crystal, symmetry, system, method, remark, result
HfZrO3Te, -, "nanosheet, uniaxial strain εxx = -1%, x ∥ shortest lattice vector", MS2, -, calculated band gap 1.2 eV
CoVAsO6, "Cc, No. 9", -, r2SCAN+rVV10, doubtful: it includes the strain energy of another functional's geometry, formation energy per atom -1.8 eV/atom
BiScSe2Te, -, nanosheet, HSE06, -, calculated band gap 1.4 eV
SrGe2, P6/mmm, -, PBE, -, density of states within about 0.2 eV of the Fermi energy 0.424 states/eV per atom; average vF 6.975 10⁵ m/s
CrPbO4, "Cmmm, No. 65", -, LDA, -, density of states within about 0.2 eV of the Fermi energy 0.417 states/eV per atom; near-EF spin polarization 92.96 %; largest on-site spin moment 1.856 Bohr magnetons
Zr2TlC, P63/mmc, -, PBE, -, density of states within about 0.2 eV of the Fermi energy 0.287 states/eV per atom
ordered GaSe0.75S0.25, "R3m, No. 160", under biaxial strain of +0.8% in the (0001) plane, BLYP+D3(BJ), -, elastic strain energy 1.156 meV atom⁻¹; average in-plane stress (tensile positive) 0.966 GPa
PtNi4CuAl6, Pm, +0.5% uniaxial strain along [010], PBEsol, -, "density of states within about 0.4 eV of the Fermi energy 0.325 states/eV per atom; elastic strain energy 0.082 meV atom⁻¹; uniaxial stress (+ tensile, − compressive) 0.454 GPa"
Pb3ZnTe4, "Cmmm, No. 65", same cell size and shape as Cd3ZnTe4, WC, -, calculated band gap 0.0 eV
LaY3O6, "R3, No. 146", under biaxial strain of -1% in the (0001) plane, PBEsol, -, average volume per atom 15 A^3/atom
TaWMo2S8, "Pmm2, No. 25", +1.2% axial strain in the [100] direction, PBE+D3(BJ), -, average volume per atom 18 A^3/atom
ordered ScIn0.5Ga0.5O3, "R3, No. 146", sheared by +4.5% between the [0001] and [11-20] axes, PBEsol, -, mean nearest-neighbour distance 2.007 Å; minimum distance from O to its nearest neighbors 1.936 Å; longest O bond length in the first coordination shell 2.291 Å
BiSbSeTe2, "Pm, No. 6", -, PBE+D3(BJ), -, formation energy per atom -0.2 eV/atom
CdGeS2, "I4/mcm, No. 140", under biaxial strain of +1.2% in the (001) plane, rev-vdW-DF2, -, N(EF) 0.357 states/eV per atom; elastic strain energy 0.360 meV atom⁻¹; average in-plane stress (tensile positive) 0.284 GPa
ordered In0.5Al0.5P, "P-4m2, No. 115", -, MACE-MPA-0 (machine-learned potential), -, compression modulus 87 GPa
Fe2Co, "Fmmm, No. 69", "under biaxial strain of +1.5% in the (010) plane, other dimensions fixed", PBEsol, -, density of states within about 0.2 eV of the Fermi energy 0.741 states/eV per atom; average vF 3.673 10⁵ m/s; near-EF spin polarization -35.72 %; largest on-site spin moment 2.475 Bohr magnetons; elastic strain energy 7.229 meV atom⁻¹; average in-plane stress (tensile positive) 7.183 GPa
ordered Si0.5Ge0.5, "Pm, No. 6", "ε = -3% along [001], all other strain components zero", PBEsol, -, mean nearest-neighbour distance 2.358 Å; minimum distance from Si to its nearest neighbors 2.335 Å; longest Si bond length in the first coordination shell 2.401 Å
WVSe2Te2, "P-6m2, No. 187", magnetic ordering: ferromagnetic, LDA, -, net magnetization 0.1 μB/atom
Sn3SSe5, "P3m1, No. 156", same cell size and shape as Pt3SSe5, rev-vdW-DF2, -, mean nearest-neighbour distance 2.643 Å; average of the 6 shortest interatomic distances from the Sn site 2.648 Å
WSeTe, "P-6m2, No. 187", under biaxial strain of -0.75% in the (0001) plane, PBE+D3(BJ), -, strain perpendicular to the (0001) plane 0.320 %
ordered In0.25Sc0.75N, "P-6m2, No. 187", sheared by +2.25% between the [11-20] and [0001] axes, r2SCAN+D3(BJ), -, electron effective mass m* 0.29 m₀
HgZn5Se6, "Pm, No. 6", -, HSE06@PBE, -, calculated lowest direct bandgap 1.600 eV
MgScGaO4, "R3m, No. 160", "under biaxial strain of +3% in the (0001) plane, other dimensions fixed", mBJ, -, directionally averaged hole effective mass (harmonic mean) 1.724 m₀
ordered Mg0.25Zn0.75O, "P3m1, No. 156", under biaxial strain of +3% in the (0001) plane, PBE, -, electron effective mass m* 0.19 m₀